## CdMg2O3 (P-3m1)
derived from AFQMC on cohesion (with the RPA's size correction) results
electron correlation contribution to the cohesive energy: 1.62 eV/atom

## Ag2GeHgSe3Te (P1), (101) surface
DFT (r2SCAN) results
surface energy σ: 0.24 J m-2